Simulation summary

Zn3Y, slab model of the (001) surface, approximately 10 Å thick, with Hg on the outermost Zn sites by HSE06 hybrid DFT => work function 3.62 eV
NiScP (010) surface (Pnma, No. 62), 5.6 Å thick by AM05 => work function 3.68 eV
BaPdP (I41md), (100) surface, 10.9 Å film by r2SCAN meta-GGA => work function 2.86 eV
Al6PdLa2, slab model of the (10-10) surface, thickness: approx. 10 Å, indexing: ordered cell, substitution: Zn for outermost Al by r2SCAN meta-GGA => work function 2.92 eV
SnHf3Se6Te2 (Cm, No. 8), 2D form, number of layers: 1 by rVV10 (remark: doubtful) => work function 5.58 eV
Al4AuSc5 (110) surface (P4/mmm, No. 123), 9.5 Å thick by HSE06 hybrid DFT => work function 3.60 eV
TiTaMoCo (F-43m), (110) surface, 6.5 Å film by N12 => work function 4.21 eV
RuNb3, slab model of the (010) surface, roughly 9 Å in thickness, a {110} face of the cubic parent, outermost niobium substituted with vanadium by HSE06 hybrid DFT => work function 4.21 eV
Mo2Ti (110) surface (I4/mmm, No. 139), 6.6 Å thick by DFT-LDA => work function 5.01 eV
In8ZnAg3 (111) surface (Pm-3m, No. 221), 11.3 Å thick by DFT-LDA => work function 4.26 eV
UBC (100) surface (Cmcm, No. 63), 9.0 Å thick by DFT (PBEsol) => work function 3.48 eV
Ti2Se3 (010) surface (P2_1/m, No. 11), 8.8 Å thick by DFT (PBEsol) => work function 4.74 eV